Calculated properties

With r²SCAN, we obtain for an O atom (bonded to 2 Ga and 1 Zn; 3.55 Å from the defect) at interstitial H (charge -1; as a hydroxyl; nearest metals Ga at 2.4 Å, Ga at 2.6 Å, Zn at 2.7 Å, Ga at 2.8 Å and Ga at 2.8 Å) in gallium zinc oxide (amorphous, 1 Ga per 1 Zn) (remark: not checked against measurements; a learned potential made the glass; metals trap two of the electrons; without the cell's charged background, about 0.2 eV higher per unit of positive charge; with the core hole its sign may differ) an O 1s binding energy shift in the initial-state approximation, relative to the O mean in the pristine film of 0.56 eV and an O 1s BE shift (initial state only, same atom, defective minus pristine) of 0.18 eV.
Calculations on an O atom (bonded to 3 In and 1 Ga; 3.93 Å from the defect) at an O vacancy (charge 0; the missing O was bonded to 2 In and 1 Ga; nearest metals In at 1.7 Å, In at 1.9 Å, Ga at 2.0 Å, In at 3.6 Å and In at 3.8 Å) in indium gallium oxide (amorphous, 2 In per 1 Ga) with r²SCAN (remark: not checked against measurements; a learned potential made the glass; with the core hole its sign may differ) yield an O 1s binding energy shift in the initial-state approximation, relative to the O mean in the pristine film of 0.21 eV and an O 1s BE shift (initial state only, same atom, defective minus pristine) of -0.18 eV.
Calculations on an O atom (bonded to 1 In and 2 Ga; 3.19 Å from the defect) at an O vacancy holding one H (charge -1; as H on metal; the missing O was bonded to 1 In and 2 Ga; nearest metals Ga at 1.4 Å, Ga at 1.6 Å, In at 2.4 Å, Ga at 2.8 Å and Ga at 3.4 Å) in indium gallium oxide (amorphous, 1 In per 5 Ga) with r²SCAN (remark: not checked against measurements; a learned potential made the glass; metals trap two of the electrons, and in HSE06 such forms are almost never as stable as charge +1; without the cell's charged background, about 0.2 eV higher per unit of positive charge; with the core hole its sign may differ) yield an O 1s binding energy shift in the initial-state approximation, relative to the O mean in the pristine film of 0.14 eV and an O 1s BE shift (initial state only, same atom, defective minus pristine) of 0.17 eV.
Calculations on an O atom (bonded to 1 In and 2 Zn; 2.73 Å from the defect) at interstitial H (charge -1; as H on metal; nearest metals Zn at 1.6 Å, Zn at 1.7 Å, Zn at 2.7 Å, In at 2.9 Å and Zn at 3.2 Å) in amorphous In-Zn oxide (In:Zn = 1:3) with r²SCAN (remark: not checked against measurements; a learned potential made the glass; usually not the lowest form at this charge; includes a lasting rearrangement of the glass; without the cell's charged background, about 0.2 eV higher per unit of positive charge; with the core hole its sign may differ) yield an O 1s binding energy shift in the initial-state approximation, relative to the O mean in the pristine film of -0.46 eV and an O 1s BE shift (initial state only, same atom, defective minus pristine) of 0.28 eV.
Calculations on an O atom (neighbours Zn at 1.94 Å (which has 4 O), Ga at 1.99 Å (5 O), Zn at 2.16 Å (5 O), In at 2.27 Å (6 O)) in a-InGaZnO (In:Ga:Zn = 2:1:3) (melt-quench model no. 6, without defects) with r²SCAN (remark: not checked against measurements; a learned potential made the glass) yield an O 1s binding energy shift in the initial-state approximation, relative to the O mean in the pristine film of -0.60 eV.
Calculations on an O atom (bonded to 3 In and 1 Zn; 3.93 Å from the defect) at interstitial H (charge -1; as a hydroxyl; nearest metals Zn at 2.5 Å, In at 2.5 Å, In at 2.7 Å, In at 2.8 Å and In at 3.0 Å) in a-InGaZnO (In:Ga:Zn = 4:1:1) with r²SCAN (remark: not checked against measurements; a learned potential made the glass; metals trap two of the electrons, and in HSE06 such forms are almost never as stable as charge +1; includes a lasting rearrangement of the glass; without the cell's charged background, about 0.2 eV higher per unit of positive charge; with the core hole its sign may differ) yield an O 1s binding energy shift in the initial-state approximation, relative to the O mean in the pristine film of 0.10 eV and an O 1s BE shift (initial state only, same atom, defective minus pristine) of 0.08 eV.
With r²SCAN, we obtain for an O atom (bonded to 3 Ga; 3.34 Å from the defect) at an O vacancy holding one H (charge +1; as H on metal; the missing O was bonded to 2 Ga and 1 Zn; nearest metals Ga at 1.6 Å, Zn at 2.3 Å, Ga at 2.8 Å, Ga at 2.8 Å and Ga at 3.2 Å) in gallium zinc oxide (amorphous, 5 Ga per 1 Zn) (remark: not checked against measurements; a learned potential made the glass; without the cell's charged background, about 0.2 eV higher per unit of positive charge; with the core hole its sign may differ) an O 1s binding energy shift in the initial-state approximation, relative to the O mean in the pristine film of 0.01 eV and an O 1s BE shift (initial state only, same atom, defective minus pristine) of 0.00 eV.
Calculations on an O atom (bonded to 2 Ga and 1 Zn; 3.10 Å from the defect) at interstitial H (charge -1; as a hydroxyl; nearest metals Zn at 2.6 Å, Zn at 2.7 Å, Ga at 2.7 Å, In at 2.8 Å and Ga at 2.9 Å) in amorphous In-Ga-Zn oxide (In:Ga:Zn = 1:3:2) with r²SCAN (remark: not checked against measurements; a learned potential made the glass; metals trap two of the electrons, and in HSE06 such forms are almost never as stable as charge +1; without the cell's charged background, about 0.2 eV higher per unit of positive charge; with the core hole its sign may differ) yield an O 1s binding energy shift in the initial-state approximation, relative to the O mean in the pristine film of 0.02 eV and an O 1s BE shift (initial state only, same atom, defective minus pristine) of -0.06 eV.
With r²SCAN, we obtain for an O atom (bonded to 1 Ga and 3 Zn; 3.57 Å from the defect) at interstitial H (charge -1; as H on metal; nearest metals Zn at 1.6 Å, Zn at 1.7 Å, Ga at 3.0 Å, Ga at 3.1 Å and Zn at 3.6 Å) in a-InGaZnO (In:Ga:Zn = 1:1:4) (remark: not checked against measurements; a learned potential made the glass; usually not the lowest form at this charge; without the cell's charged background, about 0.2 eV higher per unit of positive charge; with the core hole its sign may differ) an O 1s binding energy shift in the initial-state approximation, relative to the O mean in the pristine film of 0.35 eV and an O 1s BE shift (initial state only, same atom, defective minus pristine) of 0.03 eV.
Calculations on an O atom (bonded to 3 In; 1.74 Å from the defect) at interstitial H (charge -1; as a hydroxyl; nearest metals In at 2.3 Å, Zn at 2.4 Å, In at 2.5 Å, In at 2.7 Å and In at 2.9 Å) in a-InGaZnO (In:Ga:Zn = 10:1:1) with r²SCAN (remark: not checked against measurements; a learned potential made the glass; it may ionize in a larger cell; metals trap two of the electrons, and in HSE06 such forms are almost never as stable as charge +1; includes a lasting rearrangement of the glass; without the cell's charged background, about 0.2 eV higher per unit of positive charge; with the core hole its sign may differ) yield an O 1s binding energy shift in the initial-state approximation, relative to the O mean in the pristine film of -0.06 eV and an O 1s BE shift (initial state only, same atom, defective minus pristine) of 0.21 eV.
With r²SCAN, we obtain for an O atom (bonded to 4 Zn; 3.99 Å from the defect) at an O vacancy (charge 0; the missing O was bonded to 1 In and 3 Zn; nearest metals Zn at 1.7 Å, In at 1.8 Å, Zn at 2.1 Å, Zn at 2.2 Å and Zn at 3.2 Å) in indium zinc oxide (amorphous, 1 In per 5 Zn) (remark: not checked against measurements; a learned potential made the glass; includes a lasting rearrangement of the glass; with the core hole its sign may differ) an O 1s binding energy shift in the initial-state approximation, relative to the O mean in the pristine film of 0.17 eV and an O 1s BE shift (initial state only, same atom, defective minus pristine) of 0.00 eV.
Calculations on an O atom (bonded to 4 In; 3.18 Å from the defect) at interstitial H (charge -1; as a hydroxyl; nearest metals Zn at 2.6 Å, In at 2.8 Å, Ga at 2.8 Å, In at 2.8 Å and Zn at 2.9 Å) in a-InGaZnO (In:Ga:Zn = 3:1:2) with r²SCAN (remark: not checked against measurements; a learned potential made the glass; it may ionize in a larger cell; metals trap two of the electrons, and in HSE06 such forms are almost never as stable as charge +1; without the cell's charged background, about 0.2 eV higher per unit of positive charge; with the core hole its sign may differ) yield an O 1s binding energy shift in the initial-state approximation, relative to the O mean in the pristine film of 0.03 eV and an O 1s BE shift (initial state only, same atom, defective minus pristine) of 0.06 eV.
Calculations on an O atom (neighbours Zn at 1.92 Å (which has 4 O), Zn at 1.94 Å (4 O), Zn at 1.99 Å (4 O), Zn at 2.03 Å (4 O)) in gallium zinc oxide (amorphous, 1 Ga per 5 Zn) (melt-quench model no. 6, without defects) with r²SCAN (remark: not checked against measurements; a learned potential made the glass) yield an O 1s binding energy shift in the initial-state approximation, relative to the O mean in the pristine film of 0.36 eV.
Calculations on an O atom (bonded to 4 In; 3.56 Å from the defect) at an O vacancy (charge +2; the missing O was bonded to 2 In and 2 Zn; nearest metals Zn at 2.1 Å, In at 2.3 Å, Zn at 2.5 Å, In at 3.0 Å and In at 3.6 Å) in amorphous In-Zn oxide (In:Zn = 1:1) with r²SCAN (remark: not checked against measurements; a learned potential made the glass; includes a lasting rearrangement of the glass; without the cell's charged background, about 0.2 eV higher per unit of positive charge; with the core hole its sign may differ) yield an O 1s binding energy shift in the initial-state approximation, relative to the O mean in the pristine film of -0.21 eV and an O 1s BE shift (initial state only, same atom, defective minus pristine) of -0.30 eV.
Calculations on an O atom (bonded to 1 Ga and 2 Zn; to 1 In, 1 Ga and 2 Zn without the defect; 3.44 Å from the defect) at an O vacancy (charge +2; the missing O was bonded to 1 In, 1 Ga and 2 Zn; nearest metals Ga at 2.2 Å, Zn at 2.2 Å, Zn at 2.3 Å, In at 2.5 Å and Zn at 2.9 Å) in a-InGaZnO (In:Ga:Zn = 1:3:6) with r²SCAN (remark: not checked against measurements; a learned potential made the glass; without the cell's charged background, about 0.2 eV higher per unit of positive charge; with the core hole its sign may differ) yield an O 1s binding energy shift in the initial-state approximation, relative to the O mean in the pristine film of -0.06 eV and an O 1s BE shift (initial state only, same atom, defective minus pristine) of 0.09 eV.
Calculations on an O atom (bonded to 3 Ga; 3.65 Å from the defect) at interstitial H (charge +1; as a hydroxyl; nearest metals Ga at 2.4 Å, Ga at 2.5 Å, Ga at 2.8 Å, Ga at 3.0 Å and Ga at 3.1 Å) in glassy Ga<sub>2</sub>O<sub>3</sub> with r²SCAN (remark: not checked against measurements; a learned potential made the glass; includes a lasting rearrangement of the glass; without the cell's charged background, about 0.2 eV higher per unit of positive charge; with the core hole its sign may differ) yield an O 1s binding energy shift in the initial-state approximation, relative to the O mean in the pristine film of 0.96 eV and an O 1s BE shift (initial state only, same atom, defective minus pristine) of 0.06 eV.
Calculations on an O atom (bonded to 3 In; 3.17 Å from the defect) at an O vacancy (charge 0; the missing O was bonded to 2 In and 2 Zn; nearest metals Zn at 1.4 Å, Zn at 1.5 Å, In at 2.4 Å, In at 2.6 Å and Zn at 3.6 Å) in a-InGaZnO (In:Ga:Zn = 3:1:1) with r²SCAN (remark: not checked against measurements; a learned potential made the glass; with the core hole its sign may differ) yield an O 1s binding energy shift in the initial-state approximation, relative to the O mean in the pristine film of -0.25 eV and an O 1s BE shift (initial state only, same atom, defective minus pristine) of 0.09 eV.
Calculations on an O atom (bonded to 2 Ga and 2 Zn; 3.58 Å from the defect) at interstitial H (charge +1; as a hydroxyl; nearest metals Ga at 2.4 Å, Ga at 2.4 Å, Zn at 2.6 Å, Zn at 2.7 Å and In at 2.8 Å) in a-InGaZnO (In:Ga:Zn = 1:2:1) with r²SCAN (remark: not checked against measurements; a learned potential made the glass; without the cell's charged background, about 0.2 eV higher per unit of positive charge; with the core hole its sign may differ) yield an O 1s binding energy shift in the initial-state approximation, relative to the O mean in the pristine film of 0.12 eV and an O 1s BE shift (initial state only, same atom, defective minus pristine) of -0.03 eV.
Calculations on an O atom (bonded to 1 In and 2 Ga; 3.09 Å from the defect) at an O vacancy (charge +2; the missing O was bonded to 2 In, 1 Ga and 1 Zn; nearest metals Zn at 2.0 Å, Ga at 2.5 Å, In at 2.6 Å, In at 2.7 Å and Ga at 2.8 Å) in amorphous In-Ga-Zn oxide (In:Ga:Zn = 2:1:2) with r²SCAN (remark: not checked against measurements; a learned potential made the glass; without the cell's charged background, about 0.2 eV higher per unit of positive charge; with the core hole its sign may differ) yield an O 1s binding energy shift in the initial-state approximation, relative to the O mean in the pristine film of 0.80 eV and an O 1s BE shift (initial state only, same atom, defective minus pristine) of 0.26 eV.
With r²SCAN, we obtain for an O atom (bonded to 2 In and 2 Ga; 3.99 Å from the defect) at an O vacancy with one H 2.9 Å away (charge -1; as H on metal; the missing O was bonded to 2 In, 1 Ga and 1 Zn; the metals nearest to the vacant site are Ga at 1.6 Å, In at 1.9 Å, Zn at 2.3 Å, In at 2.3 Å and Zn at 3.0 Å) in a-InGaZnO (In:Ga:Zn = 2:1:1) (remark: not checked against measurements; a learned potential made the glass; it may ionize in a larger cell; metals trap two of the electrons, and in HSE06 such forms are almost never as stable as charge +1; without the cell's charged background, about 0.2 eV higher per unit of positive charge; with the core hole its sign may differ) an O 1s binding energy shift in the initial-state approximation, relative to the O mean in the pristine film of 0.18 eV and an O 1s BE shift (initial state only, same atom, defective minus pristine) of 0.00 eV.
With r²SCAN, we obtain for an O atom (bonded to 1 In and 3 Zn; 3.69 Å from the defect) at an O vacancy with one H 2.5 Å away (charge -1; as H on metal; the missing O was bonded to 2 In and 2 Zn; the metals nearest to the vacant site are In at 1.6 Å, In at 1.9 Å, In at 2.5 Å, Zn at 2.5 Å and Zn at 2.8 Å) in amorphous In-Ga-Zn oxide (In:Ga:Zn = 5:1:6) (remark: not checked against measurements; a learned potential made the glass; it may ionize in a larger cell; metals trap two of the electrons, and in HSE06 such forms are almost never as stable as charge +1; includes a lasting rearrangement of the glass; without the cell's charged background, about 0.2 eV higher per unit of positive charge; with the core hole its sign may differ) an O 1s binding energy shift in the initial-state approximation, relative to the O mean in the pristine film of -0.08 eV and an O 1s BE shift (initial state only, same atom, defective minus pristine) of -0.08 eV.
Calculations on an O atom (bonded to 2 In and 2 Zn; 3.26 Å from the defect) at interstitial H (charge -1; as a hydroxyl; nearest metals Zn at 2.4 Å, In at 2.5 Å, In at 2.5 Å, Ga at 2.7 Å and Ga at 2.7 Å) in a-InGaZnO (In:Ga:Zn = 2:3:1) with r²SCAN (remark: not checked against measurements; a learned potential made the glass; metals trap two of the electrons, and in HSE06 such forms are almost never as stable as charge +1; without the cell's charged background, about 0.2 eV higher per unit of positive charge; with the core hole its sign may differ) yield an O 1s binding energy shift in the initial-state approximation, relative to the O mean in the pristine film of 0.06 eV and an O 1s BE shift (initial state only, same atom, defective minus pristine) of 0.02 eV.
Calculations on an O atom (bonded to 4 In; 3.23 Å from the defect) at interstitial H (charge +1; as a hydroxyl; nearest metals In at 2.5 Å, In at 2.6 Å, In at 2.7 Å, In at 2.8 Å and In at 3.0 Å) in amorphous In2O3 with r²SCAN (remark: not checked against measurements; a learned potential made the glass; without the cell's charged background, about 0.2 eV higher per unit of positive charge; with the core hole its sign may differ) yield an O 1s binding energy shift in the initial-state approximation, relative to the O mean in the pristine film of -0.20 eV and an O 1s BE shift (initial state only, same atom, defective minus pristine) of 0.07 eV.
Calculations on an O atom (bonded to 2 In and 1 Ga; 3.78 Å from the defect) at interstitial H (charge -1; as a hydroxyl; nearest metals Ga at 2.5 Å, Ga at 2.6 Å, In at 2.6 Å, Ga at 2.8 Å and In at 2.8 Å) in indium gallium oxide (amorphous, 1 In per 2 Ga) with r²SCAN (remark: not checked against measurements; a learned potential made the glass; metals trap two of the electrons, and in HSE06 such forms are almost never as stable as charge +1; includes a lasting rearrangement of the glass; without the cell's charged background, about 0.2 eV higher per unit of positive charge; with the core hole its sign may differ) yield an O 1s binding energy shift in the initial-state approximation, relative to the O mean in the pristine film of -0.26 eV and an O 1s BE shift (initial state only, same atom, defective minus pristine) of -0.12 eV.